{"compound": "CsZn2AlTe4", "space_group": "P2/c", "method": "r²SCAN", "clamped-ion permittivity ε_∞ computed with the r2SCAN functional": 4.86}
{"compound": "Zn2HfTiN4", "space_group": "Pm", "method": "r²SCAN", "clamped-ion permittivity ε_∞ computed with the r2SCAN functional": 8.79}
{"compound": "LiCaPO4", "space_group": "P63", "method": "r²SCAN", "clamped-ion permittivity ε_∞ computed with the r2SCAN functional": 2.67}
{"compound": "SrZnO2", "space_group": "I-4m2", "method": "r²SCAN", "clamped-ion permittivity ε_∞ computed with the r2SCAN functional": 4.06}
{"compound": "Cs8Zn3BeTi4O16", "space_group": "P1", "method": "r²SCAN", "clamped-ion permittivity ε_∞ computed with the r2SCAN functional": 3.43}
{"compound": "Lu2BeO4", "space_group": "Pnma", "method": "r²SCAN", "clamped-ion permittivity ε_∞ computed with the r2SCAN functional": 3.60}
{"compound": "LiVF6", "space_group": "R-3", "method": "r²SCAN", "clamped-ion permittivity ε_∞ computed with the r2SCAN functional": 2.51}
{"compound": "CsRbHfO3", "space_group": "P21/m", "method": "r²SCAN", "clamped-ion permittivity ε_∞ computed with the r2SCAN functional": 3.12}